[Ti(SO₄)(H₂O)₅]²⁺ in aqueous solution, pentagonal bipyramidal, singlet, ligand bound by 2 sulfuryl O; ligand, in any protonation state: sulfate
functional: ωB97M-V/SMD//B3LYP-D4 with no outer waters
lowest Wiberg bond order from Ti to the ligand's sulfuryl O: 0.68
highest Wiberg bond order from Ti to the ligand's sulfuryl O: 0.70
lowest Ti–H2O bond order (Wiberg): 0.38
highest WBI among the Ti–H2O bonds: 0.49